Task: estimate the Boltzmann equation in r²SCAN+U, with Ag's mass set to 23 result for Ag2Ni3Mn3FePd(AsO4)2(PO4)4 [C2] (temperature: 300, mass of: Ag, mass: 23.0) (remark: without scattering by spins).
Answer: average lattice thermal conductivity at 300 K (BTE, r2SCAN+U) with the atomic mass of one element changed 2.09 W m-1 K-1 and average isotopically pure lattice thermal conductivity at 300 K (BTE, r2SCAN+U, atomic mass of one element modified) 2.10 W m-1 K-1

Task: estimate the Boltzmann equation in r²SCAN+U, with Hf's mass set to 50.9 result for HfV$_3$O$_8$ [Pc] (temperature: 300, mass of: Hf, mass: 50.9) (remark: without scattering by spins).
Answer: average lattice thermal conductivity at 300 K (BTE, r2SCAN+U) with the atomic mass of one element changed 3.42 W m-1 K-1, phonon thermal conductivity κ$_{ph}$ in the best heat-conducting direction at 300 K with the mass of one atomic species altered (Boltzmann transport, r2SCAN with a Hubbard U correction) 4.12 W m-1 K-1, lattice thermal conductivity along the least conductive direction at 300 K (BTE, r2SCAN+U, atomic mass of one element modified) 3.05 W m-1 K-1, lattice thermal conductivity anisotropy ratio κ$_{max}$/κ$_{min}$ at 300 K (BTE, r2SCAN+U, one element's mass changed) 1.35, average isotopically pure lattice thermal conductivity at 300 K (BTE, r2SCAN+U, atomic mass of one element modified) 3.42 W m-1 K-1 and a-axis lattice thermal conductivity at 300 K (BTE, r2SCAN+U, atomic mass of one element modified) 3.94 W m-1 K-1

Task: estimate the Boltzmann equation in r²SCAN+U, with In's mass set to 204.4 result for YNi$_4$In$_3$O$_{14}$ [R$\bar{3}$m] (temperature: 300, mass of: In, mass: 204.4).
Answer: average lattice thermal conductivity at 300 K (BTE, r2SCAN+U) with the atomic mass of one element changed 4.05 W m-1 K-1, phonon thermal conductivity κ$_{ph}$ in the best heat-conducting direction at 300 K with the mass of one atomic species altered (Boltzmann transport, r2SCAN with a Hubbard U correction) 4.57 W m-1 K-1, lattice thermal conductivity along the least conductive direction at 300 K (BTE, r2SCAN+U, atomic mass of one element modified) 3.79 W m-1 K-1, lattice thermal conductivity anisotropy ratio κ$_{max}$/κ$_{min}$ at 300 K (BTE, r2SCAN+U, one element's mass changed) 1.20, average isotopically pure lattice thermal conductivity at 300 K (BTE, r2SCAN+U, atomic mass of one element modified) 4.07 W m-1 K-1 and average frequency-normalised phonon broadening at 300 K from Boltzmann transport in r2SCAN+U with a modified mass for one element 1.95 %

Q: What does Boltzmann equation in r²SCAN+U, with Ni's mass set to 24.3 give for NiSi(BO$_3$)$_2$ [R$\bar{3}$] (temperature: 300, mass of: Ni, mass: 24.3) (remark: without scattering by spins)?
A: The average lattice thermal conductivity at 300 K (BTE, r2SCAN+U) with the atomic mass of one element changed is 30.85 W m-1 K-1, the phonon thermal conductivity κ$_{ph}$ in the best heat-conducting direction at 300 K with the mass of one atomic species altered (Boltzmann transport, r2SCAN with a Hubbard U correction) is 35.51 W m-1 K-1, the lattice thermal conductivity along the least conductive direction at 300 K (BTE, r2SCAN+U, atomic mass of one element modified) is 21.52 W m-1 K-1, the lattice thermal conductivity anisotropy ratio κ$_{max}$/κ$_{min}$ at 300 K (BTE, r2SCAN+U, one element's mass changed) is 1.65, the average isotopically pure lattice thermal conductivity at 300 K (BTE, r2SCAN+U, atomic mass of one element modified) is 31.63 W m-1 K-1 and the a-axis lattice thermal conductivity at 300 K (BTE, r2SCAN+U, atomic mass of one element modified) is 35.51 W m-1 K-1.

Q: What does Boltzmann equation in r²SCAN+U, with Mg's mass set to 65.4 give for Cu$_4$MgTa$_3$O$_{12}$ [R3] (temperature: 300, mass of: Mg, mass: 65.4) (remark: without scattering by spins)?
A: The average lattice thermal conductivity at 300 K (BTE, r2SCAN+U) with the atomic mass of one element changed is 4.51 W m-1 K-1, the phonon thermal conductivity κ$_{ph}$ in the best heat-conducting direction at 300 K with the mass of one atomic species altered (Boltzmann transport, r2SCAN with a Hubbard U correction) is 4.65 W m-1 K-1, the lattice thermal conductivity along the least conductive direction at 300 K (BTE, r2SCAN+U, atomic mass of one element modified) is 4.45 W m-1 K-1, the lattice thermal conductivity anisotropy ratio κ$_{max}$/κ$_{min}$ at 300 K (BTE, r2SCAN+U, one element's mass changed) is 1.04, the average isotopically pure lattice thermal conductivity at 300 K (BTE, r2SCAN+U, atomic mass of one element modified) is 4.54 W m-1 K-1 and the a-axis lattice thermal conductivity at 300 K (BTE, r2SCAN+U, atomic mass of one element modified) is 4.45 W m-1 K-1.

Task: estimate the Boltzmann equation in r²SCAN+U, with Mo's mass set to 27 result for MoBO3 [R-3c] (temperature: 300, mass of: Mo, mass: 27.0) (remark: without scattering by spins).
Answer: average lattice thermal conductivity at 300 K (BTE, r2SCAN+U) with the atomic mass of one element changed 49.82 W m-1 K-1, phonon thermal conductivity κ$_{ph}$ in the best heat-conducting direction at 300 K with the mass of one atomic species altered (Boltzmann transport, r2SCAN with a Hubbard U correction) 51.64 W m-1 K-1, lattice thermal conductivity along the least conductive direction at 300 K (BTE, r2SCAN+U, atomic mass of one element modified) 48.91 W m-1 K-1, lattice thermal conductivity anisotropy ratio κ$_{max}$/κ$_{min}$ at 300 K (BTE, r2SCAN+U, one element's mass changed) 1.06, average isotopically pure lattice thermal conductivity at 300 K (BTE, r2SCAN+U, atomic mass of one element modified) 51.15 W m-1 K-1 and a-axis lattice thermal conductivity at 300 K (BTE, r2SCAN+U, atomic mass of one element modified) 48.91 W m-1 K-1

Task: estimate the Boltzmann equation in r²SCAN+U, with K's mass set to 12 result for KCuO$_2$ [Cmcm] (temperature: 300, mass of: K, mass: 12.0).
Answer: average lattice thermal conductivity at 300 K (BTE, r2SCAN+U) with the atomic mass of one element changed 7.91 W m-1 K-1, phonon thermal conductivity κ$_{ph}$ in the best heat-conducting direction at 300 K with the mass of one atomic species altered (Boltzmann transport, r2SCAN with a Hubbard U correction) 17.28 W m-1 K-1, lattice thermal conductivity along the least conductive direction at 300 K (BTE, r2SCAN+U, atomic mass of one element modified) 2.47 W m-1 K-1, lattice thermal conductivity anisotropy ratio κ$_{max}$/κ$_{min}$ at 300 K (BTE, r2SCAN+U, one element's mass changed) 7.00, average isotopically pure lattice thermal conductivity at 300 K (BTE, r2SCAN+U, atomic mass of one element modified) 7.96 W m-1 K-1 and average frequency-normalised phonon broadening at 300 K from Boltzmann transport in r2SCAN+U with a modified mass for one element 2.80 %

Task: estimate the Boltzmann equation in r²SCAN+U+rVV10, with Ge's mass set to 195 result for GeVF$_8$ [Pmna] (temperature: 300, mass of: Ge, mass: 195.0) (remark: without scattering by spins).
Answer: average lattice thermal conductivity at 300 K (BTE, r2SCAN+U) with the atomic mass of one element changed 4.49 W m-1 K-1, phonon thermal conductivity κ$_{ph}$ in the best heat-conducting direction at 300 K with the mass of one atomic species altered (Boltzmann transport, r2SCAN with a Hubbard U correction) 7.74 W m-1 K-1 and average isotopically pure lattice thermal conductivity at 300 K (BTE, r2SCAN+U, atomic mass of one element modified) 4.53 W m-1 K-1

Task: estimate the Boltzmann equation in r²SCAN+U, with Pt's mass set to 47.9 result for Pt$_2$TiO$_6$ [P4$_2$/mnm] (temperature: 300, mass of: Pt, mass: 47.9).
Answer: average lattice thermal conductivity at 300 K (BTE, r2SCAN+U) with the atomic mass of one element changed 31.80 W m-1 K-1, phonon thermal conductivity κ$_{ph}$ in the best heat-conducting direction at 300 K with the mass of one atomic species altered (Boltzmann transport, r2SCAN with a Hubbard U correction) 37.56 W m-1 K-1, lattice thermal conductivity along the least conductive direction at 300 K (BTE, r2SCAN+U, atomic mass of one element modified) 28.92 W m-1 K-1, lattice thermal conductivity anisotropy ratio κ$_{max}$/κ$_{min}$ at 300 K (BTE, r2SCAN+U, one element's mass changed) 1.30, average isotopically pure lattice thermal conductivity at 300 K (BTE, r2SCAN+U, atomic mass of one element modified) 32.24 W m-1 K-1 and average frequency-normalised phonon broadening at 300 K from Boltzmann transport in r2SCAN+U with a modified mass for one element 0.74 %

Q: What does Boltzmann equation in r²SCAN+U, with Ba's mass set to 87.6 give for Ba$_6$Ni$_5$O$_{15}$ [R32] (temperature: 300, mass of: Ba, mass: 87.6) (remark: without scattering by spins)?
A: The average lattice thermal conductivity at 300 K (BTE, r2SCAN+U) with the atomic mass of one element changed is 2.38 W m-1 K-1, the phonon thermal conductivity κ$_{ph}$ in the best heat-conducting direction at 300 K with the mass of one atomic species altered (Boltzmann transport, r2SCAN with a Hubbard U correction) is 2.96 W m-1 K-1, the lattice thermal conductivity along the least conductive direction at 300 K (BTE, r2SCAN+U, atomic mass of one element modified) is 2.09 W m-1 K-1, the lattice thermal conductivity anisotropy ratio κ$_{max}$/κ$_{min}$ at 300 K (BTE, r2SCAN+U, one element's mass changed) is 1.41, the average isotopically pure lattice thermal conductivity at 300 K (BTE, r2SCAN+U, atomic mass of one element modified) is 2.39 W m-1 K-1 and the a-axis lattice thermal conductivity at 300 K (BTE, r2SCAN+U, atomic mass of one element modified) is 2.09 W m-1 K-1.

Task: estimate the Boltzmann equation in r²SCAN+U, with Ba's mass set to 300 result for BaLu2MnO5 [Pnma] (temperature: 300, mass of: Ba, mass: 300.0) (remark: without scattering by spins).
Answer: average lattice thermal conductivity at 300 K (BTE, r2SCAN+U) with the atomic mass of one element changed 2.82 W m-1 K-1, phonon thermal conductivity κ$_{ph}$ in the best heat-conducting direction at 300 K with the mass of one atomic species altered (Boltzmann transport, r2SCAN with a Hubbard U correction) 3.19 W m-1 K-1, lattice thermal conductivity along the least conductive direction at 300 K (BTE, r2SCAN+U, atomic mass of one element modified) 2.62 W m-1 K-1, lattice thermal conductivity anisotropy ratio κ$_{max}$/κ$_{min}$ at 300 K (BTE, r2SCAN+U, one element's mass changed) 1.22, average isotopically pure lattice thermal conductivity at 300 K (BTE, r2SCAN+U, atomic mass of one element modified) 2.83 W m-1 K-1 and a-axis lattice thermal conductivity at 300 K (BTE, r2SCAN+U, atomic mass of one element modified) 2.64 W m-1 K-1

Task: estimate the Boltzmann equation in r²SCAN+U, with Na's mass set to 39.1 result for NaCuO [I4/mmm] (temperature: 300, mass of: Na, mass: 39.1).
Answer: average lattice thermal conductivity at 300 K (BTE, r2SCAN+U) with the atomic mass of one element changed 4.54 W m-1 K-1, phonon thermal conductivity κ$_{ph}$ in the best heat-conducting direction at 300 K with the mass of one atomic species altered (Boltzmann transport, r2SCAN with a Hubbard U correction) 4.67 W m-1 K-1, lattice thermal conductivity along the least conductive direction at 300 K (BTE, r2SCAN+U, atomic mass of one element modified) 4.27 W m-1 K-1, lattice thermal conductivity anisotropy ratio κ$_{max}$/κ$_{min}$ at 300 K (BTE, r2SCAN+U, one element's mass changed) 1.09, average isotopically pure lattice thermal conductivity at 300 K (BTE, r2SCAN+U, atomic mass of one element modified) 4.58 W m-1 K-1 and average frequency-normalised phonon broadening at 300 K from Boltzmann transport in r2SCAN+U with a modified mass for one element 1.90 %

Q: What does Boltzmann equation in r²SCAN+U, with Lu's mass set to 45 give for LuCuO$_2$ [P6$_3$/mmc] (temperature: 300, mass of: Lu, mass: 45.0)?
A: The average lattice thermal conductivity at 300 K (BTE, r2SCAN+U) with the atomic mass of one element changed is 25.91 W m-1 K-1, the phonon thermal conductivity κ$_{ph}$ in the best heat-conducting direction at 300 K with the mass of one atomic species altered (Boltzmann transport, r2SCAN with a Hubbard U correction) is 33.58 W m-1 K-1, the lattice thermal conductivity along the least conductive direction at 300 K (BTE, r2SCAN+U, atomic mass of one element modified) is 22.07 W m-1 K-1, the lattice thermal conductivity anisotropy ratio κ$_{max}$/κ$_{min}$ at 300 K (BTE, r2SCAN+U, one element's mass changed) is 1.52, the average isotopically pure lattice thermal conductivity at 300 K (BTE, r2SCAN+U, atomic mass of one element modified) is 26.81 W m-1 K-1 and the average frequency-normalised phonon broadening at 300 K from Boltzmann transport in r2SCAN+U with a modified mass for one element is 1.09 %.

Q: What does Boltzmann equation in r²SCAN+U, with Tl's mass set to 39 give for TlTiVO$_5$ [Pna2$_1$] (temperature: 300, mass of: Tl, mass: 39.0)?
A: The average lattice thermal conductivity at 300 K (BTE, r2SCAN+U) with the atomic mass of one element changed is 0.99 W m-1 K-1, the phonon thermal conductivity κ$_{ph}$ in the best heat-conducting direction at 300 K with the mass of one atomic species altered (Boltzmann transport, r2SCAN with a Hubbard U correction) is 1.06 W m-1 K-1, the lattice thermal conductivity along the least conductive direction at 300 K (BTE, r2SCAN+U, atomic mass of one element modified) is 0.92 W m-1 K-1, the lattice thermal conductivity anisotropy ratio κ$_{max}$/κ$_{min}$ at 300 K (BTE, r2SCAN+U, one element's mass changed) is 1.15, the average isotopically pure lattice thermal conductivity at 300 K (BTE, r2SCAN+U, atomic mass of one element modified) is 1.00 W m-1 K-1 and the average frequency-normalised phonon broadening at 300 K from Boltzmann transport in r2SCAN+U with a modified mass for one element is 5.40 %.

Q: What does Boltzmann equation in r²SCAN+U, with Al's mass set to 58.9 give for delafossite CuAlO2 [R-3m] (temperature: 300, mass of: Al, mass: 58.9)?
A: The average lattice thermal conductivity at 300 K (BTE, r2SCAN+U) with the atomic mass of one element changed is 50.91 W m-1 K-1, the phonon thermal conductivity κ$_{ph}$ in the best heat-conducting direction at 300 K with the mass of one atomic species altered (Boltzmann transport, r2SCAN with a Hubbard U correction) is 68.75 W m-1 K-1, the lattice thermal conductivity along the least conductive direction at 300 K (BTE, r2SCAN+U, atomic mass of one element modified) is 41.99 W m-1 K-1, the lattice thermal conductivity anisotropy ratio κ$_{max}$/κ$_{min}$ at 300 K (BTE, r2SCAN+U, one element's mass changed) is 1.64, the average isotopically pure lattice thermal conductivity at 300 K (BTE, r2SCAN+U, atomic mass of one element modified) is 51.38 W m-1 K-1 and the average frequency-normalised phonon broadening at 300 K from Boltzmann transport in r2SCAN+U with a modified mass for one element is 1.91 %.

Q: What does Boltzmann equation in r²SCAN+U, with Pt's mass set to 47.9 give for PtTiO$_4$ [Cmmm] (temperature: 300, mass of: Pt, mass: 47.9)?
A: The average lattice thermal conductivity at 300 K (BTE, r2SCAN+U) with the atomic mass of one element changed is 26.98 W m-1 K-1, the phonon thermal conductivity κ$_{ph}$ in the best heat-conducting direction at 300 K with the mass of one atomic species altered (Boltzmann transport, r2SCAN with a Hubbard U correction) is 43.49 W m-1 K-1, the lattice thermal conductivity along the least conductive direction at 300 K (BTE, r2SCAN+U, atomic mass of one element modified) is 17.50 W m-1 K-1, the lattice thermal conductivity anisotropy ratio κ$_{max}$/κ$_{min}$ at 300 K (BTE, r2SCAN+U, one element's mass changed) is 2.49, the average isotopically pure lattice thermal conductivity at 300 K (BTE, r2SCAN+U, atomic mass of one element modified) is 27.27 W m-1 K-1 and the average frequency-normalised phonon broadening at 300 K from Boltzmann transport in r2SCAN+U with a modified mass for one element is 1.62 %.